Hf-doped SrTiO3 perovskite (1 Hf replacing Ti per 4 f.u.), film orientation: (001), biaxial strain: +2%, space group: P1, axes: pseudocubic with a ≤ b, single domain, temperature: 0 K, fixed strain by GGA-PBEsol (remark: the same calculation in r2SCAN+rVV10 missed its lab check; for one orientation of the dopants; seems to include a switch that may be irreversible; the cell is polar, so this may be a frozen ferroelectric's response; r2SCAN+rVV10 missed a lab check of how strain shifts anatase's soft mode; omits the quantum motion that keeps real SrTiO3 non-polar) => out-of-plane induced polarization at 1 MV/cm (softer sense) 23.42 μC cm⁻², stored energy density at an out-of-plane field of 1 MV/cm in the softer direction 2.30 J/cm³